potassium strontium chloride KSrCl3 (space group No. 62), non-spin-polarized by r2SCAN+U → energy of formation -2.58 eV per atom
strontium tungsten oxide SrW2O7 (space group No. 2) by the learned potential PET-MAD, at its own relaxed structure and not DFT's → volume in a learned potential, at its own relaxed structure 16.20 Å³ per atom, formation energy in a learned potential, at its own relaxed structures -2.580 eV per atom, energy above rivals in a learned potential, at its own relaxed structures 86 meV per atom